DFT results

coincidence interface of C54 TiSi2(001) with N-terminated TiN(111), matched at 7:19 surface cells, rotated by 4.2°, TiN strained by -3.1% and -3.6%, with a the shortest axis and c the longest by DFT (r2SCAN) (remark: an idealized interface; the partner is strained, as a thick film wouldn't be; a lower structure may exist) -> shortest Si-N distance across the interface 1.71 Å, shortest Si-Ti distance across the interface 2.63 Å, shortest Ti-N distance across the interface 1.96 Å, shortest Ti-Ti distance across the interface 2.81 Å